crystal	space group	case	theory	result
PdAu2Bi4	C2/m	-	r2SCAN+rVV10	colour CIELAB (L*) 89; colour CIELAB (a*) -1; colour CIELAB (b*) 7; colour CIELAB (C*) 7
tetragonal B2Rh5SnZn2	P4/mbm	-	r²SCAN	plasma frequency 2.74 eV; rms Fermi velocity 4.00 ×10⁵ m/s; resistivity times mean free path 30.5 ×10⁻¹⁶ Ω m²; lowest plasma frequency 2.34 eV; highest plasma frequency 3.41 eV; resistivity times mean free path along best axis 21.3 ×10⁻¹⁶ Ω m²
rhombohedral Ba2O6UV	R-3m	-	r2SCAN+U	mean Bader charge (Ba) 1.58 e; mean Bader charge (U) 2.72 e; mean Bader charge (V) 1.98 e; mean Bader charge (O) -1.31 e
orthorhombic AgCa2Sr	Pnma	-	r²SCAN	electrons per atom (filled shells, Ag 4d) 9.9; band centre from the Fermi level (filled shells, Ag 4d) -5.01 eV
monoclinic V3W2	C2/m	-	r²SCAN	wavelength (dip in reflectance) 410 nm; reflectance (dip in reflectance) 52 %
three-layer Aurivillius Bi2La2O12Ti3	-	-	HSE06	theoretical least direct gap 3.84 eV; theoretical band gap with spin-orbit coupling 3.59 eV; theoretical least direct gap with spin-orbit coupling 3.76 eV
orthorhombic FeIr5Nb2	Amm2	-	r²SCAN	states at the Fermi level per eV per atom of its element (Nb 4d) 0.39; states at the Fermi level per eV per atom of its element (Fe 3d) 1.23; states at the Fermi level per eV per atom of its element (Ir 5d) 0.43
triclinic Cl6K2RuTl	P-1	-	r2SCAN+rVV10	field gradient Vzz (K) 0.68 ×10²¹ V/m²; field gradient's asymmetry (K) 0.52; quadrupole coupling size (K) 0.996 MHz; highest NQR line (K) 0.520 MHz; field gradient Vzz (Tl) 6.42 ×10²¹ V/m²; field gradient's asymmetry (Tl) 0.82
orthorhombic Ge2LiN3	Cmc2_1	-	r²SCAN	bulk modulus 136 GPa
monoclinic Ba8Ge2Zn	C2/m	-	r²SCAN	electrons per atom (filled shells, Ba 5p) 6.0; band centre from the Fermi level (filled shells, Ba 5p) -14.55 eV; electrons per atom (filled shells, Zn 3d) 10; band centre from the Fermi level (filled shells, Zn 3d) -7.07 eV; electrons per atom (filled shells, Ge 4s) 1.8; band centre from the Fermi level (filled shells, Ge 4s) -7.58 eV
tetragonal HfIn3Zr12	P4/mmm	-	r²SCAN	permittivity at 633 nm (ε1) -4.1; permittivity at 633 nm (ε2) 22
tetragonal AuCa2Ge4Ir3	P-4m2	-	r²SCAN	unscreened plasma energy of free electrons 3.95 eV; least unscreened plasma energy over polarisations 2.49 eV; lowest plasmon 16.82 eV; plasmonic quality −ε1/ε2 at 633 nm 1.0; sunlight absorbed by an opaque piece 35 %; daylight through a 10 nm film 41 %
monoclinic Eu5I3O10Se2	C2/m	-	r²SCAN	nearest neighbours (Se–O) 1.67 Å; nearest neighbours (Eu–O) 2.28 Å; nearest neighbours (Eu–I) 3.35 Å
MgMn6Sn6	P6/mmm	-	r²SCAN	mean Bader basin volume (Mg) 7.5 Å³; mean Bader basin volume (Mn) 14.2 Å³; mean Bader basin volume (Sn) 25.9 Å³
Mg2Cu2Ga	Immm	-	r²SCAN	bulk modulus 80 GPa
monoclinic Au6CrPd2	C2/m	-	r²SCAN	elastic constant (C44) 52.3 GPa; elastic constant (C55) 39.7 GPa; elastic constant (C66) 52.0 GPa; elastic constant (C15) 1.8 GPa; elastic constant (C25) 0.7 GPa; elastic constant (C35) -0.5 GPa
orthorhombic Ru6SbTi5	Immm	Mössbauer signal from 99Ru nuclei	r²SCAN	mean isomer shift against Ru metal -0.17 mm/s
trigonal CGd2I2	P-3m1	-	HSE06	theoretical band gap 1.08 eV
monoclinic Ca2Na4P4Ti	Cc	-	r²SCAN	mean Bader basin volume (Na) 10.7 Å³; mean Bader basin volume (Ca) 14.8 Å³; mean Bader basin volume (Ti) 10.8 Å³; mean Bader basin volume (P) 44.1 Å³
orthorhombic Cs3O5Re	Cmcm	-	r²SCAN	electrons per atom (filled shells, Cs 5p) 5.9; band centre from the valence band top (filled shells, Cs 5p) -7.07 eV; electrons per atom (filled shells, Re 5d) 3.9; band centre from the valence band top (filled shells, Re 5d) -4.46 eV; electrons per atom (filled shells, O 2p) 4.9; band centre from the valence band top (filled shells, O 2p) -1.98 eV
tetragonal Ca2CuRh3Sb4	P-4m2	-	r²SCAN	mean Bader charge (Ca) 1.45 e; mean Bader charge (Rh) -0.88 e; mean Bader charge (Cu) -0.08 e; mean Bader charge (Sb) -0.04 e
monoclinic BiPSnSr2	P2_1/m	-	r2SCAN+rVV10	energy of formation -0.89 eV/atom
rhombohedral AlInO6Zn3	R3m	-	HSE06	theoretical least direct gap 3.11 eV; theoretical band gap with spin-orbit coupling 3.09 eV
orthorhombic AsBi2Pd3	Cmc2_1	-	r²SCAN	colour CIELAB (L*) 84; colour CIELAB (a*) -1; colour CIELAB (b*) 3; colour CIELAB (C*) 3